{"formula": "hexagonal barium titanium telluride (BaTiTe3)", "sg": "#194", "xc": "r2SCAN+rVV10", "average QTAIM charge of Ba [e]": 1.48, "average QTAIM charge of Ti [e]": 1.48, "average QTAIM charge of Te [e]": -0.99}
{"formula": "triclinic C9H16DyNaO9", "sg": "#2", "xc": "r2SCAN+rVV10", "average QTAIM charge of Na [e]": 0.90, "average QTAIM charge of Dy [e]": 2.30, "average QTAIM charge of H [e]": 0.09, "average QTAIM charge of C [e]": 0.78, "average QTAIM charge of O [e]": -1.29}
{"formula": "rhombohedral LiHF2", "sg": "#166", "xc": "DFT (r2SCAN)", "average QTAIM charge of Li [e]": 0.92, "average QTAIM charge of H [e]": 0.74, "average QTAIM charge of F [e]": -0.83}
{"formula": "orthorhombic lutetium iridium silicide (LuIrSi)", "sg": "#62", "xc": "DFT (r2SCAN)", "average QTAIM charge of Lu [e]": 1.67, "average QTAIM charge of Ir [e]": -1.83, "average QTAIM charge of Si [e]": 0.16}
{"formula": "hexagonal intermetallic Sc2MnAl3", "sg": "#194", "xc": "DFT (r2SCAN)", "average QTAIM charge of Sc [e]": 1.39, "average QTAIM charge of Mn [e]": -1.13, "average QTAIM charge of Al [e]": -0.55}
{"formula": "hexagonal intermetallic SrRh3Ga2", "sg": "#191", "xc": "DFT (r2SCAN)", "average QTAIM charge of Sr [e]": 1.39, "average QTAIM charge of Rh [e]": -0.71, "average QTAIM charge of Ga [e]": 0.36}
{"formula": "tetragonal intermetallic VRuRh2", "sg": "#123", "xc": "DFT (r2SCAN)", "average QTAIM charge of V [e]": 1.26, "average QTAIM charge of Ru [e]": -0.26, "average QTAIM charge of Rh [e]": -0.50}
{"formula": "trigonal CaVSbO6", "sg": "#163", "xc": "DFT (r2SCAN)", "average QTAIM charge of Ca [e]": 1.68, "average QTAIM charge of V [e]": 2.39, "average QTAIM charge of Sb [e]": 3.07, "average QTAIM charge of O [e]": -1.19}
{"formula": "orthorhombic rubidium platinum protactinium telluride (RbPtPaTe3)", "sg": "#63", "xc": "r2SCAN+rVV10", "average QTAIM charge of Rb [e]": 0.78, "average QTAIM charge of Pt [e]": -0.73, "average QTAIM charge of Pa [e]": 1.86, "average QTAIM charge of Te [e]": -0.64}
{"formula": "Ag2CuGeS4", "sg": "I-4", "xc": "DFT (r2SCAN)", "average QTAIM charge of Ag [e]": 0.47, "average QTAIM charge of Cu [e]": 0.63, "average QTAIM charge of Ge [e]": 1.38, "average QTAIM charge of S [e]": -0.74}
{"formula": "hexagonal intermetallic Hf3Ti2Al3", "sg": "#193", "xc": "DFT (r2SCAN)", "average QTAIM charge of Hf [e]": 0.84, "average QTAIM charge of Ti [e]": 0.88, "average QTAIM charge of Al [e]": -1.43}
{"formula": "Ba2BiZnS5", "sg": "Cmc21", "xc": "r2SCAN+rVV10", "average QTAIM charge of Ba [e]": 1.48, "average QTAIM charge of Bi [e]": 1.40, "average QTAIM charge of Zn [e]": 0.91, "average QTAIM charge of S [e]": -1.06}
{"formula": "C11H9BrN2O2", "sg": "P-1", "xc": "r2SCAN+rVV10", "average QTAIM charge of C [e]": 0.32, "average QTAIM charge of H [e]": 0.19, "average QTAIM charge of O [e]": -1.22, "average QTAIM charge of N [e]": -1.32, "average QTAIM charge of Br [e]": -0.11}
{"formula": "monoclinic KYGeS4", "sg": "#4", "xc": "r2SCAN+rVV10", "average QTAIM charge of K [e]": 0.85, "average QTAIM charge of Y [e]": 2.05, "average QTAIM charge of Ge [e]": 1.40, "average QTAIM charge of S [e]": -1.08}
{"formula": "monoclinic barium silver antimonide (BaAg3Sb2)", "sg": "#12", "xc": "r2SCAN+rVV10", "average QTAIM charge of Ba [e]": 1.30, "average QTAIM charge of Ag [e]": -0.08, "average QTAIM charge of Sb [e]": -0.53}
{"formula": "hexagonal intermetallic Hf3Fe2Zn3", "sg": "#189", "xc": "DFT (r2SCAN)", "average QTAIM charge of Hf [e]": 1.36, "average QTAIM charge of Fe [e]": -1.16, "average QTAIM charge of Zn [e]": -0.59}
{"formula": "Mn2Co3Ga", "sg": "Cmmm", "xc": "DFT (r2SCAN)", "average QTAIM charge of Mn [e]": 0.49, "average QTAIM charge of Co [e]": -0.38, "average QTAIM charge of Ga [e]": 0.17}
{"formula": "monoclinic lanthanum gallium tin sulfide (LaGa3SnS7)", "sg": "#14", "xc": "DFT (r2SCAN)", "average QTAIM charge of La [e]": 2.02, "average QTAIM charge of Ga [e]": 1.33, "average QTAIM charge of Sn [e]": 1.13, "average QTAIM charge of S [e]": -1.02}
{"formula": "tetragonal intermetallic Hf2RuIr", "sg": "#123", "xc": "DFT (r2SCAN)", "average QTAIM charge of Hf [e]": 1.67, "average QTAIM charge of Ru [e]": -1.48, "average QTAIM charge of Ir [e]": -1.86}
{"formula": "tetragonal intermetallic ZrBi", "sg": "#129", "xc": "r2SCAN+rVV10", "average QTAIM charge of Zr [e]": 1.18, "average QTAIM charge of Bi [e]": -1.18}
{"formula": "orthorhombic intermetallic Zr3Pd2Zn9", "sg": "#71", "xc": "DFT (r2SCAN)", "average QTAIM charge of Zr [e]": 1.52, "average QTAIM charge of Pd [e]": -0.90, "average QTAIM charge of Zn [e]": -0.31}
{"formula": "Ca(O2)2", "sg": "P2/m", "xc": "r2SCAN+rVV10", "average QTAIM charge of Ca [e]": 1.59, "average QTAIM charge of O [e]": -0.40}
{"formula": "monoclinic sodium calcium ruthenium oxide (Na3Ca2RuO6)", "sg": "#12", "xc": "DFT (r2SCAN)", "average QTAIM charge of Na [e]": 0.86, "average QTAIM charge of Ca [e]": 1.53, "average QTAIM charge of Ru [e]": 2.05, "average QTAIM charge of O [e]": -1.28}
{"formula": "triclinic gallium chromium fluoride (GaCrF3)", "sg": "#2", "xc": "r2SCAN+U+rVV10", "average QTAIM charge of Ga [e]": 0.85, "average QTAIM charge of Cr [e]": 1.51, "average QTAIM charge of F [e]": -0.79}
{"formula": "Nb3V8W", "sg": "P3m1", "xc": "DFT (r2SCAN)", "average QTAIM charge of Nb [e]": 0.49, "average QTAIM charge of V [e]": -0.06, "average QTAIM charge of W [e]": -0.98}
{"formula": "monoclinic C12H12Cu2N8", "sg": "#14", "xc": "r2SCAN+rVV10", "average QTAIM charge of Cu [e]": 0.82, "average QTAIM charge of C [e]": 0.75, "average QTAIM charge of N [e]": -1.42, "average QTAIM charge of H [e]": 0.05}
{"formula": "hexagonal intermetallic HfCuGa", "sg": "#194", "xc": "DFT (r2SCAN)", "average QTAIM charge of Hf [e]": 1.48, "average QTAIM charge of Cu [e]": -0.78, "average QTAIM charge of Ga [e]": -0.70}
{"formula": "Bi2NiSbO8", "sg": "Cmmm", "xc": "r2SCAN+U", "average QTAIM charge of Bi [e]": 2.46, "average QTAIM charge of Ni [e]": 1.40, "average QTAIM charge of Sb [e]": 3.03, "average QTAIM charge of O [e]": -1.17}
{"formula": "monoclinic cesium tungsten chloride (CsWCl6)", "sg": "#15", "xc": "r2SCAN+U+rVV10", "average QTAIM charge of Cs [e]": 0.89, "average QTAIM charge of W [e]": 2.39, "average QTAIM charge of Cl [e]": -0.55}
{"formula": "monoclinic C11H10AgN3O3", "sg": "#13", "xc": "r2SCAN+rVV10", "average QTAIM charge of Ag [e]": 0.62, "average QTAIM charge of C [e]": 0.17, "average QTAIM charge of O [e]": -0.58, "average QTAIM charge of N [e]": -0.58, "average QTAIM charge of H [e]": 0.09}
{"formula": "rhombohedral SbS24Cl3", "sg": "#160", "xc": "r2SCAN+rVV10", "average QTAIM charge of Sb [e]": 1.64, "average QTAIM charge of S [e]": 0.00, "average QTAIM charge of Cl [e]": -0.56}
{"formula": "DyCd", "sg": "Pm-3m", "xc": "DFT (r2SCAN)", "average QTAIM charge of Dy [e]": 1.37, "average QTAIM charge of Cd [e]": -1.37}